{"compound": "a parallel bilayer of MoS2 in AbA BcB stacking", "system": "at -4% biaxial strain, sites lettered from the bottom, anions in capitals", "method": "optB86b-vdW", "remark": "not checked against measurements", "valence band maximum relative to the vacuum above [eV]": -5.940, "conduction band minimum relative to the vacuum above [eV]": -4.493}
{"compound": "stack of α-In2Se3-type In2S3 (fourfold side up), α-In2Se3-type In2S3 (fourfold side down) and α-In2Se3-type In2S3 (fourfold side down) (bottom to top) in AcBbA BcCaB CaAbC stacking", "system": "registry given bottom first, anions in caps", "method": "DFT-LDA", "remark": "not checked against measurements; rough, as the gap is nearly or fully closed", "valence band maximum relative to the vacuum above [eV]": -7.171, "conduction band minimum relative to the vacuum above [eV]": -7.211}
{"compound": "4L-WS₂ with stacking order AbA-BaB-AcA-CaC", "system": "registry given bottom first, anions in caps", "method": "DFT-LDA", "remark": "not checked against measurements", "valence band maximum relative to the vacuum above [eV]": -5.344, "conduction band minimum relative to the vacuum above [eV]": -4.362}
{"compound": "heterostructure of monolayer HfS₂ on polar monolayer CuInP₂S₆", "system": "√3×√3/1×1 supercell, twist angle 30°, polar layer strained to match, its polarization pointing away from HfS₂, which is on its Cu-free side", "method": "optB86b-vdW", "remark": "not checked against measurements", "valence band maximum relative to the vacuum above [eV]": -6.488, "conduction band minimum relative to the vacuum above [eV]": -5.315}
{"compound": "AbA-CbC-stacked antiparallel bilayer with MoSe₂ on top of WSe₂", "system": "stacking sequence read from the bottom up, capital letters denote anions, lattice-matched by strain", "method": "r2SCAN+rVV10", "remark": "not checked against measurements", "valence band maximum relative to the vacuum above (at Γ) [eV]": -5.351, "share of the valence band maximum on layer 1 from the bottom [%]": 60, "share of the valence band maximum on layer 2 from the bottom [%]": 40, "conduction band minimum relative to the vacuum above (at K) [eV]": -4.004, "share of the conduction band minimum on layer 1 from the bottom [%]": 0.00, "share of the conduction band minimum on layer 2 from the bottom [%]": 100}
{"compound": "heterostructure of monolayer SnSe₂ on polar monolayer CuInP₂Se₆", "system": "SnSe₂ on the polar layer's Cu-bearing face, √3×√3 on 1×1 cells twisted by 30°, polar layer strained to fit with its dipole pointing at the interface", "method": "HSE06 on r2SCAN+rVV10 geometries", "remark": "not checked against measurements", "valence band maximum relative to the vacuum above (at K in the supercell's folded zone) [eV]": -6.286, "share of the valence band maximum on layer 1 from the bottom [%]": 98, "share of the valence band maximum on layer 2 from the bottom [%]": 2, "conduction band minimum relative to the vacuum above (at M in the supercell's folded zone) [eV]": -5.031, "share of the conduction band minimum on layer 1 from the bottom [%]": 4, "share of the conduction band minimum on layer 2 from the bottom [%]": 96}
{"compound": "anti-aligned HfS₂ bilayer in the AbC AcB registry", "system": "under a normal load of 1 GPa, stacking sequence read from the bottom, uppercase = anion", "method": "rev-vdW-DF2 with spin-orbit coupling", "remark": "not checked against measurements", "valence band maximum relative to the vacuum above (at Γ) [eV]": -6.384, "share of the valence band maximum on layer 1 from the bottom [%]": 68, "share of the valence band maximum on layer 2 from the bottom [%]": 32, "conduction band minimum relative to the vacuum above (at M) [eV]": -5.348, "share of the conduction band minimum on layer 1 from the bottom [%]": 21, "share of the conduction band minimum on layer 2 from the bottom [%]": 79}
{"compound": "antiparallel bilayer of MoSe2 in AbA BaB stacking", "system": "registry given bottom first, anions in caps", "method": "optB86b-vdW", "remark": "not checked against measurements", "valence band maximum relative to the vacuum above [eV]": -5.331, "conduction band minimum relative to the vacuum above [eV]": -4.139}
{"compound": "a bilayer of MoSSe (S-Mo-Se from the bottom) in AbA CbC stacking", "system": "sites lettered from the bottom, anions in capitals", "method": "rev-vdW-DF2", "remark": "not checked against measurements", "valence band maximum relative to the vacuum above [eV]": -4.769, "conduction band minimum relative to the vacuum above [eV]": -3.852}
{"compound": "R-type BN homobilayer with Ab Bc stacking", "system": "under -1% biaxial strain, stacking listed bottom to top, anions in uppercase", "method": "r2SCAN+rVV10", "remark": "not checked against measurements", "valence band maximum relative to the vacuum above (at K) [eV]": -5.935, "share of the valence band maximum on layer 1 from the bottom [%]": 100, "share of the valence band maximum on layer 2 from the bottom [%]": 0.00, "conduction band minimum relative to the vacuum above (at M) [eV]": -0.771, "share of the conduction band minimum on layer 1 from the bottom [%]": 39, "share of the conduction band minimum on layer 2 from the bottom [%]": 61}
{"compound": "an SnS-type monolayer of GeS", "system": "at +2% strain along the zigzag axis with the other axis held, relaxed from a polar start", "method": "GGA-PBEsol", "remark": "not checked against measurements", "valence band maximum relative to the vacuum above [eV]": -4.785, "conduction band minimum relative to the vacuum above [eV]": -3.336}
{"compound": "an antiparallel bilayer of HfSe2 in AbC AcB stacking", "system": "under a vertical pressure of 4 GPa, sites lettered from the bottom, anions in capitals", "method": "rev-vdW-DF2 with spin-orbit coupling", "remark": "not checked against measurements", "valence band maximum relative to the vacuum above (at Γ) [eV]": -5.388, "share of the valence band maximum on layer 1 from the bottom [%]": 69, "share of the valence band maximum on layer 2 from the bottom [%]": 31, "conduction band minimum relative to the vacuum above (at M) [eV]": -5.155, "share of the conduction band minimum on layer 1 from the bottom [%]": 18, "share of the conduction band minimum on layer 2 from the bottom [%]": 82}
{"compound": "antiparallel bilayer of CdI2-type ZnCl2 on H-MoTe2 in AbA BaC stacking", "system": "stacking sequence read from the bottom up, capital letters denote anions, lattice-matched by strain", "method": "DFT-LDA", "remark": "not checked against measurements", "valence band maximum relative to the vacuum above [eV]": -4.999, "conduction band minimum relative to the vacuum above [eV]": -3.741}
{"compound": "an antiparallel bilayer of PtS2 in AbC AcB stacking", "system": "under a vertical pressure of 1 GPa, sites lettered from the bottom, anions in capitals", "method": "rev-vdW-DF2", "remark": "not checked against measurements", "valence band maximum relative to the vacuum above [eV]": -5.887, "conduction band minimum relative to the vacuum above [eV]": -4.921}
{"compound": "4-layer stack of InSe in AbbA CaaC BccB CbbC stacking", "system": "registry given bottom first, anions in caps", "method": "r2SCAN+rVV10", "remark": "not checked against measurements", "valence band maximum relative to the vacuum above (at 0.11 of the way from Γ to K) [eV]": -5.724, "share of the valence band maximum on layer 1 from the bottom [%]": 16, "share of the valence band maximum on layer 2 from the bottom [%]": 36, "share of the valence band maximum on layer 3 from the bottom [%]": 35, "share of the valence band maximum on layer 4 from the bottom [%]": 14, "conduction band minimum relative to the vacuum above (at Γ) [eV]": -4.545}
{"compound": "bilayer H-MoTe₂ at 0° twist with the stacking sequence AbA BcB", "system": "under -1% biaxial strain, stacking listed bottom to top, anions in uppercase", "method": "DFT-LDA", "remark": "not checked against measurements", "valence band maximum relative to the vacuum above [eV]": -5.096, "conduction band minimum relative to the vacuum above [eV]": -4.123}